a CuInP2S6-type monolayer of CuInP2S6, at -4% biaxial strain, relaxed from a polar start, dipole pointing up / r2SCAN+rVV10 (remark: this method missed its lab check) / height of the mobile cation above the layer's middle 1.334 Å